Calculations on P on C's site next to interstitial F in 4H-SiC [P63mc] (in its lowest form at each charge) with HSE06 (remark: not checked against measurements) yield a minimum principal component of the elastic dipole tensor for q = 0 (positive = expansive) of 27.1 eV, a middle principal value of the elastic dipole tensor Pij at q = 0 (positive = expands the crystal) of 28.5 eV and a largest principal value of the elastic dipole tensor in charge state 0 (positive for lattice expansion) of 29.7 eV.

Calculations on Feᵢ in wurtzite GaN (lowest-energy configuration for each charge state) with HSE06 (remark: not checked against measurements) yield a lowest eigenvalue of the elastic dipole tensor in charge state +2, with the Fermi level at the VBM (positive for lattice expansion) of 11.1 eV, an elastic dipole P_mid (intermediate eigenvalue, positive for outward expansion of the crystal), charge +2, EF = VBM of 17.5 eV and a maximum principal elastic dipole, charge +2, EF − E_VBM = 0 (positive for expansion) of 19.1 eV.

Calculations on F on O's site next to a vacancy of O in monoclinic HfO2 [P21/c] (in the lowest form on its migration path) with HSE06 (remark: a rival form or path lies close; not checked against measurements) yield a lowest eigenvalue of the elastic dipole tensor in charge state +1, with the Fermi level at the VBM (positive for lattice expansion) of -4.1 eV, an elastic dipole P_mid (intermediate eigenvalue, positive for outward expansion of the crystal), charge +1, EF = VBM of -0.3 eV and a maximum principal elastic dipole, charge +1, EF − E_VBM = 0 (positive for expansion) of 1.1 eV.

With HSE06, we obtain for Clᵢ in diamond cubic Si (lowest-energy configuration for each charge state) a lowest eigenvalue of the elastic dipole tensor in charge state +1, with the Fermi level at the VBM (positive for lattice expansion) of 5.0 eV, an elastic dipole P_mid (intermediate eigenvalue, positive for outward expansion of the crystal), charge +1, EF = VBM of 6.3 eV and a maximum principal elastic dipole, charge +1, EF − E_VBM = 0 (positive for expansion) of 26.4 eV.